β-phase Si3N4 (0001) facet with areal densities [Si-H] = 6.0 nm⁻² and [NH] = 6.0 nm⁻², reaction Si-H* + HfCl4 → Si-Cl* + HfHCl3, 10 Pa gas pressure, 1.50 nm² cell / transition-state theory on ωB97M-V//r²SCAN+rVV10 (remark: not checked against measurements) / EA (Arrhenius) for volatile product desorption at 250 °C 0.72 eV / lg(k_des/s⁻¹) for gaseous product desorption, T = 250 °C 10.6
vacancy left by removing one Ru atom from the hcp Ru(10-10) surface, bulk-terminated, minimum-surface-energy termination / PBEsol (remark: the same calculation in r2SCAN missed its lab check on pure metals' adatoms) / activation energy for migration along [010] 1.53 eV / activation energy Q for diffusion in the [010] direction, including formation and migration 2.68 eV / barrier height for migration crosswise to [010] 1.53 eV / diffusion activation energy (formation + migration) across [010] 2.68 eV
amorphous InGaZnO4 of low density (4.75 g/cm³), In atom (neighbours O at 2.09, 2.11, 2.12, 2.12 and 2.24 Å; nearest metal Zn at 2.98 Å), defect-free, quenched sample 2 / r²SCAN ΔSCF (remark: not checked against measurements; a learned potential made the glass) / In 3d BE shift vs. mean In BE of the defect-free film 0.03 eV
Si0.5Ge0.5(100)-(2×1), with one Cl on each dimer atom, etch step (*Ge)GeCl3 → *GeCl + GeCl2(g) (GeCl2 leaving; once the site has reacted with 2 Cl2), at a site where one Ge atom starts bonded to Cl at 2.17, Cl at 2.17, Cl at 2.18, Ge at 2.57 Å, 1.22 nm² cell / transition-state theory on r²SCAN+rVV10 (remark: this method missed its lab check on barriers; a lower path may exist; includes the strain of a crowded layer; one random arrangement of the alloy) / log10(k [s⁻¹]) of the activated step at 25 °C 5.5 / log10(k [s⁻¹]) of the activated step at 250 °C 8.8 / log10(k [s⁻¹]) of the activated step at 600 °C 10.6
splitting of a free TaOBr molecule into neutral TaBr and O fragments / B2GP-PLYP-D3(BJ)//ωB97X-D3(BJ) (remark: not checked against measurements; a ground state's spin is unsure; spin-contaminated) / energy required to break the bond at T = 0 K 8.18 eV
tungsten carbide W2C (P-31m), Co diffusing by the vacancy mechanism, W-site substitutional–vacancy pair, vacancy also on the W site / PBEsol on r²SCAN geometries (remark: not checked against measurements; a lower path may be missing; activation energies built on it missed their lab check) / diffusion barrier along [001] 2.89 eV / upper bound on the 3D migration barrier 2.89 eV / highest transition-state energy among the impurity hops, referenced to the ground-state impurity–vacancy complex 1.98 eV
first intermediate in the aqueous cleavage of the Si-H bond of Si(GeH3)2F-H (a cluster model of SiGe) by HF2⁻, 3 further explicit waters, etchant at 1 mol/L, associative path; at this point: adduct / B3LYP-D4/C-PCM / distance between the central Si and the leaving H 1.485 Å
rocksalt TaC, H interstitial migration, path: the lowest for long-range travel / PBEsol (remark: not checked against measurements) / migration energy Em at ΔV/V0 = -1.5% (hydrostatic) 0.255 eV / migration energy Em at ΔV/V0 = +1.5% (hydrostatic) 0.300 eV / activation energy for migration under -2% biaxial strain in the (001) plane 0.256 eV / activation energy for migration under +2% biaxial strain in the (001) plane 0.356 eV / migration energy at -1% strain under uniaxial stress along [100] 0.270 eV / migration energy at +1% strain under uniaxial stress along [100] 0.293 eV
alpha-Al2O3 (R-3c), Pd(Al) center, overall spin moment 0 μB when the defect charge is +1, 1 μB when it is 0 / HSE06 + one-dimensional multiphonon theory (remark: such values missed their lab check badly, and real capture can be far faster) / direct MPE hole capture cross section at 300 K (initial charge 0) 1.6e-21 cm² / direct MPE hole capture cross section at 150 K (initial charge 0) 1.2e-21 cm² / direct MPE hole capture cross section at 450 K (initial charge 0) 3.6e-21 cm² / nonradiative hole capture coefficient at 300 K, direct multiphonon emission, for a centre initially in charge state 0 1.3e-14 cm³/s / Ea of the hole-capture cross-section σp(T) around 300 K (initial charge state q = 0) 0.03 eV
a Ge dangling bond (backed by three Ge) near the interface of GeO2 on Ge(001), 0.9 Å into the Ge from interface 1, total charge 0, reaction: Ge• + H2 → Ge-H + H / HSE06 (remark: one path at one site in one model; not checked against measurements) / energy of the initial state with respect to the neutral dangling bond plus free H2 0.15 eV / transition-state energy relative to the isolated neutral dangling bond and gas-phase H2 1.62 eV / FS energy referenced to the separated reactants, neutral dangling bond and gas-phase H2 1.58 eV / ΔE_rxn (separated reactants → separated products) 1.50 eV
a-In–Ga–Zn–O with cation ratio In:Ga:Zn = 3:1:2, O atom (bonded to 1 In, 1 Ga and 2 Zn; 3.65 Å from the defect) at an O vacancy (charge +2; the missing O was bonded to 1 In, 2 Ga and 1 Zn; nearest metals Zn at 2.0 Å, In at 2.1 Å, Ga at 2.2 Å, Ga at 2.3 Å and In at 3.7 Å) / r2SCAN (remark: not checked against measurements; a learned potential made the glass; includes a lasting rearrangement of the glass; without the cell's charged background, about 0.2 eV higher per unit of positive charge; with the core hole its sign may differ) / initial-state chemical shift of the O 1s binding energy from its mean in the defect-free film -0.17 eV / defect-induced initial-state shift in the O 1s binding energy of the same atom -0.05 eV
clean Si(111)-2x2, adatom model, reaction SiH3CH3(g) → SiH2CH3* + H* (dissociative adsorption; SiH2CH3 goes to the Si rest atom and H to the Si adatom) at an adatom and the nearest rest atom (bare Si and bare Si), 1.54 nm² supercell / transition-state theory on HSE06-D3(BJ)//r²SCAN+rVV10 (remark: r2SCAN+rVV10 missed its lab check on barriers) / log10 of the surface reaction rate constant in s⁻¹, starting from the adsorbed state, at 800 °C 8.3 / log10 of the surface reaction rate constant in s⁻¹, starting from the adsorbed state, at 1000 °C 8.8
p(2×1)-O/Mo(110) (0.5 ML, threefold hollow), F atom (bonded to Si, and to Mo of the surface) of intact adsorbed SiF4, 0.89 nm⁻² coverage / RPBE ΔSCF on r²SCAN+rVV10 geometries (remark: not checked against measurements; partly dissociated, with a bond stretched by over 18%; at best metastable, as a reacted form is lower) / ΔBE(F 1s) vs. F bonded to Si in SiF4(g) (adsorbate-free surface work function Φ added) -4.96 eV
Al3Sc (Pm-3m), free-standing 1.18 nm thick (111) film, 5 atomic layers, with 3.5 Cl atoms/nm² adsorbed in an ordered layer on the top face, 300 K, current along [1-21] / RPBE on rescaled r²SCAN geometries (remark: not checked against measurements) / ballistic Landauer conductance per width 4.13 G₀/nm / area-normalized ballistic conductance 0.268 ×10¹⁵ S/m² / ballistic conductance per area normalized to the bulk value 0.482 / conductivity normalised by its bulk value at the same constant τ 0.181 / ballistic conductance normalised by that of the bare film for the same transport direction 0.786
aqueous cleavage of the Si-O bond of Si(OSiH3)2(CH3)-OSiH3 (a cluster model of a low-k organosilicate) by HF with acetic acid, 3 additional explicit water molecules, 1 M preassociated etchant, associative pathway / ωB97M-V/C-PCM//B3LYP-D4 (remark: this method missed its lab check) / ΔG‡(25 °C, largest rise from reactants or any earlier minimum) 82.1 kJ/mol / log10 of the Eyring rate constant per bond (s⁻¹) at 25 °C and 1 M preassociated etchant -1.6
ligand dissociation step (cyclo[C(CH2)CHCHCHCH])Ir(CHD)(ad) → cyclo[C(CH2)CHCHCHCH](ad) + Ir(CHD)(ad) on the (111) facet of Ir, chd: 1,3-cyclohexadiene / RPBE//rev-vdW-DF2 / forward barrier Ea,fwd, referenced to the adsorbed reactant 0.28 eV